Q: What does r2SCAN+rVV10 give for RhPoBr (space group C2/m, no. 12)?
A: The hole effective mass at 3° from the a axis is 0.50 m_e, the b-axis hole mass mh,b is 1.8 m_e and the hole effective mass at 3 degrees from the direction perpendicular to the ab plane is 2.1 m_e.

Q: What does r²SCAN give for cesium rubidium cadmium hydride (CsRbCdH4) (space group Cmcm, no. 63)?
A: The effective hole mass along the crystallographic c axis is 1.0 m_e, the mh* along a is 1.9 m_e and the b-axis hole mass mh,b is 2.2 m_e.

Task: estimate the r2SCAN+rVV10 result for CaZnPBr (space group R-3m).
Answer: basal-plane hole effective mass 0.53 m_e

Q: What does r²SCAN give for terbium indium sulfide (Tb3In5S12) (space group P21/m, no. 11)?
A: The b-axis hole mass mh,b is 1.2 m_e, the hole effective mass mh* at 20° to the [101] axis is 11 m_e and the hole effective mass mh* at 16° to the [10−1] axis is 13 m_e.

Q: What does r2SCAN+rVV10 give for K2YNpTe4 (space group P2/m)?
A: The hole effective mass at 8° from the a axis is 1.0 m_e, the b-axis hole mass mh,b is 2.4 m_e and the hole effective mass at 8 degrees from the direction perpendicular to the ab plane is 4.8 m_e.

Task: estimate the r2SCAN+rVV10 result for the Cs-Rb-Bi compound CsRb5Bi2 (space group P3m1, no. 156).
Answer: basal-plane hole effective mass 2.4 m_e and effective hole mass along the crystallographic c axis 3.2 m_e

Task: estimate the r²SCAN result for CsNbB2O6 (space group Pmn21).
Answer: effective hole mass along the crystallographic c axis 1.9 m_e, b-axis hole mass mh,b 2.6 m_e and mh* along a 3.1 m_e

Task: estimate the r2SCAN+rVV10 result for orthorhombic CsPbCl3 (space group Pnma).
Answer: b-axis hole mass mh,b 0.29 m_e, mh* along a 0.33 m_e and effective hole mass along the crystallographic c axis 0.33 m_e

Task: estimate the r2SCAN+rVV10 result for Tl2PuSbTe4 (space group P2/m, no. 10).
Answer: hole effective mass at 7 degrees from the direction perpendicular to the ab plane 0.26 m_e, hole effective mass at 7° from the a axis 0.38 m_e and b-axis hole mass mh,b 0.41 m_e

Task: estimate the r²SCAN result for K2LaPuO4 (space group P2/m).
Answer: b-axis hole mass mh,b 12 m_e and hole effective mass at 4° from the a axis 35 m_e

Task: estimate the r2SCAN+rVV10 result for ReH2Cl6 (space group C2/c, no. 15).
Answer: hole effective mass mh* at 25° to the [10−1] axis 33 m_e

Task: estimate the r2SCAN+rVV10 result for Eu2GeSe4 (space group P21/m, no. 11).
Answer: b-axis hole mass mh,b 38 m_e